Calculated properties

Calculations on Na4SeSO8 (F222) with GGA-PBE (remark: doubtful) yield a hole mass (harmonic mean over directions) of 6.140 m_e. Calculations on hafnium zirconate (Pmmn, no. 59) with HSE yield a theoretical widest gap near the Fermi level of 5.831 eV and a theoretical gap between filled and empty levels of 5.831 eV. With GGA-PBEsol, we obtain for a (1 0 0) slab of NiFe (Pmmn, no. 59) (d_slab = 3.8 Å) a work function of 4.35 eV. Calculations on InAlAsSb (R3m, no. 160) with SevenNet-0 (machine-learned potential) yield a formation energy of -0.22 eV per atom. With PBE+D3(BJ), we obtain for a 2D slab of Janus SnSSe (P3m1, no. 156) (layer number N = 1) a cleavage energy of 0.34 J/m². Calculations on cobalt disilicide (I4/mmm, no. 139) ((001) biaxial strain, ε∥ = -0.8%) with GGA-PBEsol yield a lattice constant a of 3.727 Å and a lattice constant c of 5.367 Å. Calculations on lithium metagallate (P4_12_12, no. 92) with GGA-PBE yield a formation energy of -2.02 eV per atom. Calculations on a (0 1 0) slab of YCN (C2/m, no. 12) (d_slab = 3.7 Å) with r²SCAN yield an ionization energy of 4.31 eV. With EAM (force field), we obtain for a (1 1 0) slab of Fe2PtNi (Pmmm, no. 47) (d_slab = 4.2 Å) a surface energy of 2.13 J/m². Calculations on the (001) surface of Li2MnCoAs2 (P-4m2) (18.7 Å film) with MACE-MPA-0 (machine-learned potential) yield a surface energy of 0.32 J/m². Calculations on MgCdZnO3 (Cm, no. 8) with SevenNet-l3i5+D3(BJ) (machine-learned potential) yield a shear modulus (Hill average) of 29.85 GPa, a Young's modulus (Hill average) of 82.47 GPa and a Poisson's ratio (Hill average) of 0.381. Experimentally, bulk LaO (NaCl type, Fm-3m) has a band gap of 0 eV (metallic, no gap). With PBE+D3, we obtain for the (110) surface of LaO (Fm-3m) (5.4 Å film) a theoretical band gap of 0.00 eV.